## Ag5In in R3m, indium-site tin, substituted fraction x = 1/4
r2SCAN results
substitutional energy: 0.4 eV

## NiSi in Pmmn, nickel-site aluminum, substituted fraction x = 1/16
r2SCAN results
substitutional energy: 2.5 eV

## MgZn2O3 in P-3m1, (11-20) surface, 9.0 Å film
r2SCAN+D3(BJ)-ATM results
surface energy γ: 2.1 J/m²

## Ag5Cu4 in P31m
HSE06 results
DOS near EF (about ±0.4 eV): 0.212 states/eV per atom

## Zr4ZnInC2 in P-6m2, (11-20) slab, 6.6 Å thick film
r2SCAN results
mean nearest-neighbor separation: 2.313 angstrom
film thickness t from the outermost nuclear positions: 4.938 angstrom
min. internuclear distance: 2.131 angstrom

## YTa2N4 in Cmcm, neutral Y vacancy, 42-atom cell, from the pure elements
r2SCAN+SOC results
remark: doubtful: it includes the strain energy of another functional's geometry
energy of formation: 4.3 eV

## Na4Ag2SbBi in Amm2
SevenNet-l3i5 (machine-learned potential) results
formation enthalpy: -0.3 eV per atom

## WAlN2 in P3m1, (11-20) slab, 4.5 Å thick film
MS-PBEl results
remark: doubtful: it includes the strain energy of another functional's geometry
surface energy γ: 1.7 J/m²